Calculated properties

compound  symmetry  case  method  remark  result  measured
Ge5Si3  P3m1  neutral H interstitial, 32-atom cell  DFT-PBEsol  -  maximum atomic displacement in the host lattice 0.479 Å  -
zinc blende SiGe (110) surface  -  11.7 Å film, hydrogen-capped  DFT-PBEsol  -  electron affinity (EA) 3.56 eV  -
Cd<sub>2</sub>HgS<sub>3</sub>  I-4m2, tetragonal  neutral antisite S on the Hg sublattice (S<sub>Hg</sub>), under +1% of biaxial strain in the (001) plane, 30-atom cell  DFT-PBEsol  -  mean outward relaxation of the nearest neighbours around the defect -0.030 Å; maximum atomic displacement in the host lattice 0.298 Å  -
Cu<sub>2</sub>SO<sub>4</sub>  Fddd, orthorhombic  -  r²SCAN+D4  -  computed bandgap 1.61 eV  -
rock-salt ZrN  Fm-3m  (001) surface, 20.5 Å film  optB88-vdW  -  average DOS within approximately ±0.2 eV of the Fermi level 0.346 states/eV per atom  -
CuSc (010) surface  Cmcm, orthorhombic  19.8 Å film  DFT-PBEsol  -  computed bandgap 0.00 eV  bulk CuSc (CsCl type, Pm-3m): band gap 0 eV (a metal, no gap)
Hf<sub>2</sub>CuAl<sub>3</sub> (010) surface  Cm, monoclinic  8.6 Å film  DFT-PBEsol  -  computed bandgap 0.00 eV  -
Y<sub>2</sub>Pt<sub>2</sub>BiSb (11-20) surface  R3m, rhombohedral  9.4 Å film  DFT-PBE  -  surface energy σ 1.04 J/m2  -
ScTiN2  P3m1  -  PET-OMAD-S (machine-learned potential)  -  elastic constant C<sub>44</sub> 186.8 GPa; ν<sub>H</sub> 0.201  -
Pt2Al3  P-3m1  neutral Pt vacancy, 30-atom cell  DFT (r2SCAN)  -  mean outward relaxation of the nearest neighbours around the defect -0.009 Å; maximum atomic displacement in the host lattice 0.099 Å  -
Ca<sub>3</sub>CTe  Pm-3m, cubic  Bi-for-Te substitution (Bi<sub>Te</sub>), 1 in 7  MACE-MPA-0 (machine-learned potential)  -  substitution energy 0.32 eV  -
WMoSeTe3  P3m1  neutral Mo-on-Te antisite (site 2 of 3), 24-atom cell, from the pure elements  SevenNet-0 (machine-learned potential)  doubtful: it includes the strain energy of another functional's geometry  E<sub>f</sub> 2.19 eV  -
K<sub>2</sub>PdAs<sub>2</sub> (100) surface  Cmcm, orthorhombic  6.6 Å film  DFT (r2SCAN)  -  computed E<sub>g</sub>^dir 0.799 eV  -
Al<sub>2</sub>GaP<sub>3</sub>  P3m1, trigonal  neutral antisite Al on the P sublattice (Al<sub>P</sub>) (next to 4 Al), 24-atom cell  DFT (LDA)  -  computed energy separation between the highest filled and lowest empty states 0.000 eV  -
MgCd  P3m1, trigonal  -  PW91  -  average DOS within approximately ±0.4 eV of the Fermi level 0.383 states/eV per atom  -
TaSe<sub>2</sub>  -  neutral missing Ta atom (v<sub>Ta</sub>) in a sheet, 36-atom cell, Se-rich  PET-MAD-S 1.6 (machine-learned potential)  -  E<sub>f</sub> 0.06 eV  -
InTaO<sub>4</sub>  -  (001)-oriented slab, about 8 Å thick, with Te for the outermost O  HSE06@PBE  -  computed bandgap 0.71 eV  -
Bi2SSb2SeTe4  Cm  -  PET-OMAD-S (machine-learned potential)  -  atomic volume 30.6 Å³/atom  -
GeSiC<sub>2</sub>  P6<sub>3</sub>mc, hexagonal  neutral native Ge interstitial (Ge<sub>i</sub>), 32-atom cell, from the pure elements  MACE-MPA-0 (machine-learned potential)  -  E<sub>f</sub> 7.72 eV  -
PaC<sub>2</sub>  -  (001)-oriented slab, about 9 Å thick, with Ge for the outermost C  DFT (r2SCAN)  -  E<sub>vac</sub> − E<sub>F</sub> 4.96 eV  -
Y<sub>2</sub>CN<sub>3</sub>Br  Cmmm, orthorhombic  O-for-N substitution (O<sub>N</sub>) (next to 1 C), 8.33% O  DFT-PBE  -  cell length a 9.307 Å; lattice parameter b 13.32 Å; c 3.767 Å; average distance from the dopant site to its nearest neighbor 1.216 Å; lattice volume change on a per-atom basis 2.041 %  -
IrO<sub>2</sub> (110) surface  P4<sub>2</sub>/mnm, tetragonal  9.5 Å film  r²SCAN+D3(BJ)  -  E<sub>vac</sub> − E<sub>F</sub> 5.99 eV  -
Mn2SbPSe6  R3  sheet, 1 layer  DFT-PBEsol  -  magnetization M 0.80 Bohr magnetons per atom  -
Zn<sub>2</sub>SSe  P-4m2, tetragonal  neutral missing Zn atom (v<sub>Zn</sub>), 32-atom cell, from the pure elements  SevenNet-l3i5 (machine-learned potential)  -  E<sub>f</sub> 3.22 eV  -